Calculated properties

transition-state theory on r²SCAN+rVV10 run on amorphous HfO2 surface bearing 6.7 OH groups per nm², reaction O-H* + HfCpCl3 → O-HfCl3* + CpH (HfCpCl3 = trichloro(cyclopentadienyl)hafnium) at a full inhibitor layer of acetic acid (bound by AcOH + OH* → C2H3O2* + H2O; 6.7 per nm²), less one molecule per cell,, 10 Pa gas pressure, 1.19 nm² cell (remark: not checked against measurements; a lower path may exist; a surface atom is drawn up, over an unknown barrier; an unconfirmed saddle; one patch of a glass that a learned potential made; the top may be a constrained point on the way into the layer; with estimated vibrations) finished: activation energy for reaction out of the adsorbed state from the Arrhenius equation at 250 °C = 1.92 eV, log10(A / s⁻¹) for the reaction from the adsorbed state at 250 °C = 13.1, common logarithm of the forward reaction rate coefficient (per second, from the adsorbed state) at 250 °C = -5.4, log10 of the rate constant of the reverse reaction in s⁻¹ at 250 °C = 1.6, base-10 logarithm of the reactive sticking coefficient, 250 °C = -12.8
transition-state theory on r²SCAN+rVV10 run on amorphous Al2O3 surface bearing 7.2 OH groups per nm², reaction [C6H6N]* + GaCl3 → Cl* + [C6H6N]GaCl2 at a full inhibitor layer of aniline (bound by aniline + OH* → C6H6N* + H2O; 4.5 per nm²), less one molecule per cell,, 10 Pa gas pressure, 1.11 nm² cell (remark: not checked against measurements; from a constrained structure, not a true saddle; one patch of a glass that a learned potential made; the slab has a lower form; with estimated vibrations) finished: log10(A / s⁻¹) for the reaction from the adsorbed state at 250 °C = 13.1, common logarithm of the forward reaction rate coefficient (per second, from the adsorbed state) at 250 °C = 3.9
RPBE//r²SCAN+rVV10 run on pristine Cu(111), reaction Si(OH)(OtBu)3 → C12H27O4Si* + H* (by C-H scission; Si(OH)(OtBu)3 = tris(tert-butoxy)(hydroxy)silane), A = 1.48 nm² per cell (remark: not checked against measurements) finished: ΔEr for forming the adsorbed products from the non-interacting reactants, with the surface annealed = 2.25 eV
transition-state theory on rev-vdW-DF2//r²SCAN+rVV10 run on clean TiN (100) facet, reaction [C3H5O]* + Ru(tmm)(CO)3 → [C3H5O]Ru(tmm)(CO)2* + CO (Ru(tmm)(CO)3 = tricarbonyl(trimethylenemethane)ruthenium) at a full inhibitor layer of acetone (bound by acetone → C3H5O* + ½ H2; 3.4 per nm²), 10 Pa gas pressure, 1.78 nm² cell (remark: not checked against measurements; a higher saddle may lie on the way; from a constrained structure, not a true saddle; its electronic state is in doubt; the constraint may raise the top; the true top may be higher; with estimated vibrations) finished: common logarithm of the forward reaction rate coefficient (per second, from the adsorbed state) at 250 °C = -14.9
rev-vdW-DF2//r²SCAN+rVV10 run on pristine W(110), reaction [C5H7O2]* + Hf(MeCp)2Me2 → Me* + [C5H7O2]Hf(MeCp)2Me* (Hf(MeCp)2Me2 = dimethylbis(methylcyclopentadienyl)hafnium) at a full inhibitor layer of acetylacetone (enol) (bound by Hacac → C5H7O2* + ½ H2; 2.7 per nm²), A = 1.48 nm² per cell (remark: not checked against measurements) finished: reaction energy from the separated reactants to the adsorbed products = 0.44 eV
r²SCAN+rVV10 run on amorphous SiO2 surface bearing 4.1 OH groups per nm², H2O adsorbed on a full inhibitor layer of octylphosphonic acid (bound by OctPO3H2 + OH* → PC8H18O3* + H2O; 4.1 per nm²), A = 1.45 nm² per cell (remark: one patch of a glass that a learned potential made; the reference surface relaxed to a lower form; the slab has a lower form) finished: change in the cell's dipole moment on adsorption (positive if its positive end points outward) = -0.02 e Å, ZPE correction to E_ads = 0.13 eV, harmonic adsorption entropy at 250 °C and 1 bar = -171 J/(mol K)
r²SCAN+rVV10 run on pristine Ru(0001), reaction Ru(tmm)(CO)3 → C7H5O3Ru* + H* (by C-H scission; Ru(tmm)(CO)3 = tricarbonyl(trimethylenemethane)ruthenium) at a full inhibitor layer of butyltrihydroxysilane (bound by Si(nBu)(OH)3 → SiC4H11O3* + ½ H2; 5.1 per nm²), less one molecule per cell,, A = 1.57 nm² per cell (remark: an unconfirmed saddle; the reference layer relaxed to a lower form) finished: net Bader charge of the reacting Ru atom at the TS = 0.11 e, net Bader charge of the reacting C atom at the TS = -0.38 e, net Bader charge of the reacting H atom at the TS = -0.02 e
transition-state theory on HSE06-D3(BJ)//r²SCAN+rVV10 run on wurtzite CoO(0001) with 5.7 bridging OH per nm² (a model of cobalt's native oxide), dicarbonyl(cyclopentadienyl)(ethyl)ruthenium adsorbed, 1.40 nm² cell, gas at 10 Pa (remark: not checked against measurements) finished: log10 θ_mol,eq (fractional, non-reactive) at 250 °C = -6.6